Computed values

Ag2HfF7 (#15) by DFT-HSE06 → sizes of the largest moments within atomic spheres (Ag) 0.32 μB, sizes of the largest moments within atomic spheres (F) 0.18 μB
Na2RuTeO6 (#146) by r2SCAN shifted to the HSE06 gap → refractive index at long wavelengths 2.08, electronic permittivity 4.31, refractive index at 589 nm 2.56, birefringence at long wavelengths 0.290, birefringence at 589 nm 0.879, onset of direct absorption at 1 per μm 2.20 eV
GdZnPO (#166) by DFT-r2SCAN → mean Bader basin volume (Gd) 15.6 Å³, mean Bader basin volume (Zn) 13.1 Å³, mean Bader basin volume (P) 24.2 Å³, mean Bader basin volume (O) 14.4 Å³
GdYS2F2 (#99) by DFT-r2SCAN → magnetic moment 0.0 μB per atom